DFT results

Q: What does DFT-r2SCAN give for the Br_O defect in monoclinic HfO2 (space group P21/c, No. 14) (on the O site with 3 Hf neighbours at a mean 2.08 Å, net spin 1 μB at charge +4 and 0 μB at charge +3) (remark: it has rearranged away from the named sites; one charge is never the lowest (negative U); one charge would lose its carrier to a band; the host also self-traps holes; such energies were too low in their lab check)?
A: The vertical valence-band-to-defect transition energy, initial charge +4 is 0.40 eV.